DFT results

- Ba2Pt6GaGe (R-3m), neutral Pt interstitial, 30-atom cell: r2SCAN+SOC density of electronic states g(E) within roughly 0.4 eV on either side of the Fermi level 0.394 states/eV per atom
- Cr3N2 (No. 12), C incorporated on the N sublattice (site 2 of 3), on 1 of 18 sublattice sites: PBEsol density of electronic states g(E) within roughly 0.4 eV on either side of the Fermi level 0.818 states/eV per atom
- MgSc3Pt2 (No. 26), Zr incorporated on the Sc sublattice (site 1 of 3), on 1 of 12 sublattice sites: r2SCAN density of electronic states g(E) within roughly 0.4 eV on either side of the Fermi level 0.761 states/eV per atom
- LaAg2Al2 (I4/mmm), Zn substituting for Ag, 1 in 10: AM05 density of electronic states g(E) within roughly 0.4 eV on either side of the Fermi level 0.599 states/eV per atom
- Cu2Cr3SbSe8 (No. 166), neutral O interstitial defect, 28 atoms per supercell: PBEsol density of electronic states g(E) within roughly 0.4 eV on either side of the Fermi level 0.346 states/eV per atom, spin polarization near EF 41.45 %, total spin magnetic moment of the cell 16.25 μ_B, largest local spin magnetic moment μ_spin 2.753 μ_B
- AuCu5Sn5Bi (No. 1), neutral antisite Cu on the Sn sublattice (site 2 of 5), 24 atoms per supercell: HSE06 density of electronic states g(E) within roughly 0.4 eV on either side of the Fermi level 0.304 states/eV per atom
- NbV3B4 (No. 8): PBEsol density of electronic states g(E) within roughly 0.4 eV on either side of the Fermi level 0.328 states/eV per atom, energy of mixing ΔE_mix (reference states: NbB and VB, both in space group Cmcm) 45.79 meV atom⁻¹
- HfTiIrAl8 (I4/mmm): HSE06 density of electronic states g(E) within roughly 0.4 eV on either side of the Fermi level 0.326 states/eV per atom, energy of mixing ΔE_mix (reference states: Hf2IrAl8 and Ti2IrAl8, both in space group P4/mmm) 5.345 meV atom⁻¹
- Pb3Sn2HgTe6 (No. 6), neutral H interstitial defect, 24 atoms per supercell: PBEsol density of electronic states g(E) within roughly 0.4 eV on either side of the Fermi level 0.227 states/eV per atom
- Ag4Al3 (No. 160), neutral Ag vacancy defect (site 4 of 4), 28 atoms per supercell: HSE12s density of electronic states g(E) within roughly 0.4 eV on either side of the Fermi level 0.248 states/eV per atom
- Pd8Zn2Se (No. 123), Br incorporated on the Se sublattice, on 1 of 4 sublattice sites: r2SCAN density of electronic states g(E) within roughly 0.4 eV on either side of the Fermi level 0.644 states/eV per atom
- CaPd2Au4 (No. 139), Cd incorporated on the Pd sublattice, on 1 of 8 sublattice sites: r2SCAN density of electronic states g(E) within roughly 0.4 eV on either side of the Fermi level 0.287 states/eV per atom
- Ru2Co3Al5 (P4/mmm), neutral Ru-on-Co antisite (14-fold site), 40-atom cell: r2SCAN (remark: doubtful) density of electronic states g(E) within roughly 0.4 eV on either side of the Fermi level 0.451 states/eV per atom
- Hf2Zr2WC5 (R3m), Na substituting for Hf (site 2 of 2), 1 in 6: optB88-vdW density of electronic states g(E) within roughly 0.4 eV on either side of the Fermi level 0.346 states/eV per atom
- Fe5Co3B4 (No. 8), neutral Co vacancy defect (next to 4 B, 4 Co and 7 Fe), 36 atoms per supercell: r2SCAN+rVV10 density of electronic states g(E) within roughly 0.4 eV on either side of the Fermi level 0.518 states/eV per atom, spin polarization near EF -49.82 %, total spin magnetic moment of the cell 45.85 μ_B, largest local spin magnetic moment μ_spin 2.812 μ_B
- hexagonal NbB2, Te incorporated on the B sublattice, on 1 of 16 sublattice sites: PBEsol density of electronic states g(E) within roughly 0.4 eV on either side of the Fermi level 0.408 states/eV per atom
- Ba2AgAuSb2 (P-6m2), Sn substituting for Sb (next to 3 Ag), 1 in 8: r2SCAN density of electronic states g(E) within roughly 0.4 eV on either side of the Fermi level 0.236 states/eV per atom
- Pt7Cu (No. 225), Bi incorporated on the Cu sublattice, on 1 of 4 sublattice sites: r2SCAN density of electronic states g(E) within roughly 0.4 eV on either side of the Fermi level 1.069 states/eV per atom
- TaNb6In (No. 200), Ge incorporated on the In sublattice, on 1 of 4 sublattice sites: r2SCAN density of electronic states g(E) within roughly 0.4 eV on either side of the Fermi level 0.870 states/eV per atom
- Cu3In (No. 194), Sn incorporated on the In sublattice, on 1 of 6 sublattice sites: PBEsol density of electronic states g(E) within roughly 0.4 eV on either side of the Fermi level 0.314 states/eV per atom
- CsRbNbCl4Br2 (No. 119): TPSS density of electronic states g(E) within roughly 0.4 eV on either side of the Fermi level 0.824 states/eV per atom
- Au2Cu2SnBi (No. 107), Ag incorporated on the Au sublattice (next to 1 Au, 4 Bi, 4 Cu and 1 Sn), on 1 of 10 sublattice sites: GAM density of electronic states g(E) within roughly 0.4 eV on either side of the Fermi level 0.343 states/eV per atom
- AuCu3 (No. 139), neutral Au vacancy defect, 32 atoms per supercell: r2SCAN+SOC density of electronic states g(E) within roughly 0.4 eV on either side of the Fermi level 0.296 states/eV per atom
- Ti3WMo2B4 (No. 38): OFR2 density of electronic states g(E) within roughly 0.4 eV on either side of the Fermi level 0.367 states/eV per atom